Simulation summary

crystal & system & theory & remark & result \\
\hline
amorphous Ga-Zn oxide (Ga:Zn = 1:2) & O atom (neighbours Ga at 1.82 Å (which has 4 O), Ga at 1.89 Å (4 O), Ga at 1.91 Å (4 O); 2.5 Å from the defect) at an O vacancy (charge +2; the missing O was bonded to 2 Ga and 2 Zn; nearest metals Zn at 2.1 Å, Ga at 2.2 Å, Ga at 2.5 Å, Zn at 2.6 Å and Zn at 3.1 Å), 1 eV broadening, energy scale calibrated to ZnO's measured peak & LAK with a full core hole on r2SCAN geometries & not checked against measurements; a learned potential made the glass; includes a lasting rearrangement of the glass & O K-edge absorption cross section at the 1st of 2 peaks 1.20 Mb; σ$_{abs}$ at O K-edge peak 2 of 2 0.56 Mb \\
gas-phase protonolysis TS for Nb(CH$_{3}$)$_{3}$Cl$_{2}$ + CH$_{3}$OH → Nb(CH$_{3}$O)(CH$_{3}$)$_{3}$Cl + HCl & via the spin-singlet route & ωB97X-D3(BJ) & - & length of the forming H–Cl bond 1.50 angstrom; Mayer bond order (MBO) of the H–Cl bond being formed 0.60 \\